TaAu5 intermetallic (C2/m, monoclinic) (+3% (001) biaxial strain) was studied in PBEsol (remark: without LO-TO splitting), where its maximum zone-center phonon frequency (no LO-TO splitting) equals 153 cm-1.
Cs2KLa3Se6 (cesium potassium lanthanum selenide) (C2/m, monoclinic) was studied in r2SCAN, where its average distance from Se to its 3 nearest neighbors equals 3.045 angstrom.